With r2SCAN+rVV10, we obtain for K2NbOBr5 (space group P4mm, No. 99) a cell volume per atom of 28 Å3/atom.